Simulation summary

According to r²SCAN+D3(BJ), Al2Pd (Fm-3m) (remark: doubtful) has a DOS near E_F (about ±0.4 eV) of 0.327 states/eV per atom.
According to HSE06, a slab model of the (010) surface of Fe5Ni (parent-cubic {110} orientation, thickness of about 15 Å, with replacement of the outermost iron by chromium) (remark: doubtful: the result may owe much to the strain of another method's geometry) has a DOS near E_F (about ±0.2 eV) of 0.382 states/eV per atom, a spin polarisation near the Fermi level of -23.15 % and a highest spin magnetic moment among all atomic sites of 3.179 μ_B.